Task: estimate the r2SCAN+rVV10//rev-vdW-DF2 result for the Cl-transfer step from adsorbed MoOCl₃ to the Mo(321) surface, MoOCl₃* → MoOCl₂* + Cl* (remark: this method puts whole depositions too far uphill).
Answer: reaction energy with each species adsorbed separately -0.81 eV

Task: estimate the CCSD(T)//ωB97X-D3(BJ) result for the electron-induced heterolysis ReO₂(OH) → ReO₂⁺ + OH⁻ in the gas phase (remark: not checked against measurements; some of this molecule's thresholds have a large triples correction; a ground state's spin is unsure).
Answer: thermochemical threshold at 0 K 12.62 eV

Task: estimate the ωB97M-V/SMD//B3LYP-D4 with no outer waters result for the uncharged aqueous species [Ga(C₂H₆O₇P₂)(OH)(H₂O)₃] (octahedral, singlet, ligand bound by 2 phosphoryl O, protonated at alcohol O and phosphoryl O ×2; ligand, in any protonation state: 1-hydroxyethane-1,1-diphosphonate).
Answer: lowest Wiberg bond order from Ga to the ligand's phosphoryl O 0.45, highest Wiberg bond order from Ga to the ligand's phosphoryl O 0.46, Ga–hydroxido Wiberg BO 0.56, lowest Ga–OH2 Wiberg bond index 0.34 and Ga–H₂O Wiberg bond order (highest value) 0.37

Q: What does DD-RSH-CAM give for an interstitial Fe atom in tetragonal zirconia (remark: a lower state may be missing; less sure for a partly filled d or f shell; an unsure finite-size correction; this method missed its lab check)?
A: The E(+6/+5) - E_VBM is 1.26 eV and the E_CBM - E(+6/+5) is 5.41 eV.

Q: What does r2SCAN+rVV10 give for an Al atom (bonded to H and N, and to 2 Ni of the surface) of intact adsorbed AlH3(NMe3) on clean NiAl(110) (θ = 1.08 nm⁻²)?
A: The internuclear distance of the aluminum-hydrogen bond is 1.60 angstrom, the internuclear distance of the aluminum-nitrogen bond is 2.07 angstrom, the Al(adsorbate)-Ni(surface) bond distance is 2.41 angstrom and the z − z(top heavy atom of the adsorbate-free surface) is 2.0 angstrom.

Task: estimate the r²SCAN result for C at the Σ11 (113)[1-10] symmetric tilt grain boundary in fcc Rh (1.19 solute atoms per nm²) (remark: this method missed its lab check).
Answer: minimum segregation energy over all sites, relative to the most stable bulk Rh site (negative if bound) -0.30 eV

Q: What does RPBE//r2SCAN+rVV10 give for the etch step (*O)2SiF2 + HF(g) + MeOH(g) → (*O)SiF3 + *OH + CH3OH(g) (HF breaking the Si-O back bond, with MeOH as the proton's relay; once the site has reacted with 1 HF) on a-SiO₂ surface with OH coverage of 4.1 nm⁻² (reacting Si: initial d(Si-F) = 1.57, 1.58 Å, d(Si-O) = 1.60, 1.61 Å, 1.61 Å bond broken, 1.45 nm² supercell) (remark: r2SCAN+rVV10 missed its lab check on barriers; a higher saddle may lie on the way; one patch of a glass that a learned potential made; one site of one small amorphous model; the surface is metastable, as it has a lower form)?
A: The forward barrier from the adsorbed state is 0.67 eV, the barrier height relative to the separated reactants is -0.08 eV, the reverse activation energy from an intermediate is 0.10 eV and the overall energy barrier (largest increase from any state to a subsequent one, including desorption) is 0.82 eV.

Task: estimate the HSE06 on r2SCAN+rVV10 geometries result for an α-PbO₂-type TiO₂ supercell of 8 formula units with 4 Ti replaced by Sc and another 4 by Ta (stress-free, lowest-energy arrangement identified) (remark: the same calculation in r2SCAN+rVV10 missed its lab check; these methods wrongly put other TiO2 phases below rutile; the α-PbO2-type cell's phonons weren't tested).
Answer: energy difference ΔE relative to the rutile structure -51.1 meV per formula unit

Q: What does harmonic transition-state theory on r2SCAN+rVV10//rev-vdW-DF2 give for CHCC* dissociation into CHC* and C* on Ir(211) (remark: the same calculation in rev-vdW-DF2 missed its lab check on barriers)?
A: The log10 of the forward rate constant in s⁻¹ at 200 °C is 1.8, the log10 of the forward rate constant in s⁻¹ at 300 °C is 3.7, the log10 of the forward rate constant in s⁻¹ at 400 °C is 5.0 and the log10 of the site-normalized backward rate constant in s⁻¹ at unit coverages, 300 °C is -3.3.

Task: estimate the r²SCAN result for an O atom (bonded to 1 In, 1 Ga and 1 Zn; 2.72 Å from the defect) at an O vacancy (charge +2; the missing O was bonded to 2 In and 2 Zn; nearest metals In at 2.4 Å, Zn at 2.4 Å, In at 2.4 Å, Zn at 2.5 Å and Zn at 3.2 Å) in a-InGaZnO₄ (cooling rate 270 K/ps) (remark: such values missed their lab check; a learned potential made the glass).
Answer: nuclear quadrupole coupling constant C_Q of ¹⁷O 4.66 MHz and η (EFG) 0.39

Q: What does rev-vdW-DF2 give for the reaction cyclo[C(CF3)CHC(CF3)OSiHO]* → SiHOC(CF3)(CHC(CF3)(O))* on Cu(111) (remark: this method missed its lab check)?
A: The activation barrier relative to the adsorbed reactant is 1.00 eV.

Task: estimate the HSE06 on r2SCAN+rVV10 geometries result for an unsupported (110) nanosheet comprising 6 cationic layers of t-Hf₀.₅Zr₀.₅O₂ (P42/nmc) (indexing cell 3.6 × 3.6 × 5.2 Å, alternate-plane Hf/Zr order, substitution per face: 1 × (2 F for one O) per 26 Å²) (remark: not checked against measurements; it may have no barrier to the lower form; only metastable; the k-mesh can miss a band edge).
Answer: E_vac − E_CBM(bulk) at the surface with the higher vacuum level 3.46 eV and electron affinity from the bulk CBM at the surface with the lower vacuum level 3.39 eV

Task: estimate the HSE06-D3(BJ)//r2SCAN+rVV10 result for the reaction Sn* + 4 F* + 2 Al(CH3)3(g) → Sn vacancy + SnF2(CH3)2(g) + 2 AlF(CH3)2(g) at a top Sn atom (originally bonded to 5 O and 1 F) on fluorinated (110) surface of rutile SnO₂ bearing 9.3 F atoms per nm² (1.29 nm² surface cell) (remark: r2SCAN+rVV10 missed its lab check on which materials etch; sensitive to the slab's thickness).
Answer: energy change of the overall reaction per etched atom 2.43 eV

Task: estimate the B2GP-PLYP-D3(BJ)//ωB97X-D3(BJ) result for the gas-phase bond fission of GaFI yielding GaF + I (remark: not checked against measurements).
Answer: ΔE_diss(0 K) 0.80 eV

Q: What does r2SCAN-D4//ωB97X-D3(BJ) give for the gas-phase DI channel e⁻ + CFBrI₂ → 2e⁻ + CFI₂⁺ + Br?
A: The thermochemical threshold at 0 K is 9.99 eV.

Q: What does LAK ΔSCF on r2SCAN geometries give for a Ga atom (with a share of the trapped electrons; neighbours O at 1.91, 1.98, 2.05 and 2.27 Å; nearest metal Ga at 2.56 Å; 1.57 Å from the defect) at an O vacancy (charge 0; the missing O was bonded to 2 Ga and 1 Zn; nearest metals Ga at 1.6 Å, Ga at 1.6 Å, Zn at 2.9 Å, Zn at 3.4 Å and Zn at 3.4 Å) in amorphous Ga-Zn oxide (Ga:Zn = 1:2) (remark: not checked against measurements; a learned potential made the glass; includes a lasting rearrangement of the glass)?
A: The EB(Ga 2p) − ⟨EB(Ga 2p, defect-free film)⟩ is 0.09 eV.